Cu(111) [Fm-3m]/RuO2(110) [P42/mnm], lattice match 3 by r2SCAN+rVV10 -> work of separation 1.92 J/m², shortest distance across 1.90 Å, contact potential -0.495 eV
TiAl3(101) [I4/mmm]/CuBSe2(110) [I-42d] by r2SCAN+rVV10 (remark: this method failed a lab check: work of separation) -> work of separation 1.82 J/m²
PrN(100) [Fm-3m]/BiVO4(010) [C2/c] by r2SCAN+rVV10 -> work of separation 1.05 J/m², shortest distance across 2.55 Å, interface dipole -1.67 eV
SnSe2(0001) [P-3m1]/AlInN2(110) [Pmc21] [wurtzite (10-10)] by r2SCAN+rVV10 -> work of separation 0.743 J/m², shortest distance across 1.92 Å, interface dipole 0.887 eV